Calculated properties

With r2SCAN+rVV10, we obtain for a 6-atom manganese cluster on the bare (0001) face of β-Si₃N₄ (most stable 3D or vertical isomer) (remark: an atom lies within the surface; the surface is metastable, as it has a lower form) a shortest Mn-Mn bond length in the cluster of 2.60 angstrom, a shortest distance to a surface N atom of 1.97 angstrom, a cluster charge by Bader (QTAIM) partitioning of 4.19 e, a cluster net spin magnetic moment from Hirshfeld analysis of 0.1 μ_B and a cluster adhesion energy referenced to the unrelaxed gas-phase cluster in its supported shape (positive means bound) of 15.86 eV.
With r2SCAN+rVV10, we obtain for an adsorbed Mn6 cluster on the basal plane of monolayer 1T-HfS₂ (lowest-energy structure lying parallel to the surface) (remark: the flat form isn't level) a shortest Mn-Mn bond length in the cluster of 2.65 angstrom, a shortest distance to a surface S atom of 2.25 angstrom, a cluster charge by Bader (QTAIM) partitioning of 3.50 e, a cluster net spin magnetic moment from Hirshfeld analysis of 5.7 μ_B and a cluster adhesion energy referenced to the unrelaxed gas-phase cluster in its supported shape (positive means bound) of 8.19 eV.
With r2SCAN+rVV10, we obtain for Mn_3 on bare CoSi₂(111) terminated by a Si-Co-Si trilayer (lowest-energy structure lying parallel to the surface) (remark: the flat form may be barely stable, or a saddle; the flat form isn't level) a shortest Mn-Mn bond length in the cluster of 2.53 angstrom, a shortest distance to a surface Si atom of 2.32 angstrom, a cluster charge by Bader (QTAIM) partitioning of 1.40 e, a cluster net spin magnetic moment from Hirshfeld analysis of 6.7 μ_B and a cluster adhesion energy referenced to the unrelaxed gas-phase cluster in its supported shape (positive means bound) of 9.20 eV.